[N12] Nb6WIr [Amm2], neutral hydrogen interstitial (H_i), 32-atom cell, from the pure elements (remark: doubtful: it includes the strain energy of another functional's geometry): formation energy = -0.12 eV
[PBEsol] Ni2Zr3Ge4 (010) [C2/m], 6.0 Å film: γ_surf = 1.76 J m-2
[PBEsol] SrMg6Sn2 [P4/mmm], neutral vacancy on the magnesium sublattice (V_Mg) (site 3 of 3), 36-atom cell, from the pure elements: formation energy = 0.84 eV
[HISS] Mg2ZnSi (010) [Amm2], 5.8 Å film: density of states N(E) averaged over approximately E_F ± 0.2 eV = 0.335 states/eV per atom
[r2SCAN+rVV10] Rb2CaZnF6 [Fm-3m], neutral vacancy on the fluorine sublattice (V_F), 40-atom cell: net magnetic moment of the simulation cell (spin only) = 1 μ_B, largest on-site spin moment = 0.109 μ_B
[PBEsol] Cu2InSn (100) [Pmmn], 8.1 Å film: γ_surf = 1.04 J m-2
[HSE06] Sr2Mg6Zn3 [P31m], neutral vacancy on the strontium sublattice (V_Sr), 33-atom cell: density of states N(E) averaged over approximately E_F ± 0.4 eV = 0.524 states/eV per atom
[r2SCAN] Ca2Pd3 (100) [P4/mbm], 10.5 Å film: density of states N(E) averaged over approximately E_F ± 0.2 eV = 0.365 states/eV per atom
[HSE06] La3PAs2 [Immm], (001) surface, 12.9 Å film (remark: doubtful: this k-mesh is coarse for a metal): IP = 3.63 eV
[r2SCAN] RuCo4Si5 [P4/mmm], nickel dopant on a cobalt site (Ni_Co) (next to 5 Co, 1 Ru and 8 Si), 1 in 16: ΔE_sub = 0.07 eV
[AM05] WAl4 [P1], Fe substituting for Al (site 5 of 7), 1 in 24: density of states N(E) averaged over approximately E_F ± 0.4 eV = 0.394 states/eV per atom, spin polarisation near the Fermi level = -5.39 %, net magnetic moment of the simulation cell (spin only) = 2.853 μ_B, largest on-site spin moment = 2.311 μ_B
[rVV10] NpSe3 [P2_1/m], sheet, 2 layers: density of states N(E) averaged over approximately E_F ± 0.2 eV = 0.698 states/eV per atom, spin polarisation near the Fermi level = 99.99 %, largest on-site spin moment = 3.125 μ_B